Calculated properties

crystal & case & method & remark & O 1s core ionization energy (relative to the vacuum level of the surface with no adsorbate, calibrated using one experimental peak) [eV] & O 1s chemical shift referenced to the substrate's own O 1s line [eV] \\
\hline
amorphous SiO2 with 4.1 OH per nm² & surface O atom (bonded to H and Si, and to Mo of the adsorbate; donating an H bond to O; 0.9 Å below the adsorbate-free surface's top heavy atom) beside reacted Mo(NMe2)4 (turned into C8H25MoN4 (with H from the slab, on O)), coverage 0.69 per nm² & PBEsol ΔSCF on r²SCAN+rVV10 geometries & its lab check passed, but had no case like this; one small patch, and a learned potential made the glass; the surface is metastable, as it has a lower form; other products may be lower & 537.90 & -0.26 \\